compound & space group & system & theory & remark & DOS near EF (about ±0.2 eV) [states/eV per atom] \\
\hline
YAgO2 & P-6m2 & started as P-6m2 & LAK & doubtful & 0.061 \\